{"compound": "Mg5ZnSe6", "space_group": "P4/mmm, tetragonal", "method": "MACE-MPA-0 (machine-learned potential)", "lowest optical-branch frequency at the BZ center (negative for an imaginary mode) [cm^-1]": -30.01}